Q: What does r2SCAN with HSE06 band edges give for a Ga antisite on the In site (GaIn) in ordered In₀.₅Ga₁.₅O₃ (space group P1̄, triclinic)?
A: The zero-phonon line (ZPL) for electron capture at q = +1 is 2.98 eV, the relaxation energy for electron capture in charge state +1 is 1.11 eV, the mean phonon energy ħω for electron capture at q = +1 is 54 meV, the lower bound to the Huang-Rhys S factor for electron capture at a centre in charge state +1 is 20.6, the classical activation energy for non-radiative electron capture by a centre of charge +1 is 0.79 eV and the photoluminescence peak energy for radiative recombination of a conduction-band electron with the defect in charge state +1 is 1.87 eV.

Q: What does HSE06 give for a Ta–vacancy defect pair (TaHf–VHf) in ordered Hf₀.₅Zr₀.₅O₂ (space group Pc, monoclinic) (ordered alloy) (remark: the host may rearrange around Ta_Hf–v_Hf(0))?
A: The (0/−) level relative to the valence band maximum is 1.75 eV and the (0/−) level's depth below the conduction band minimum is 3.84 eV.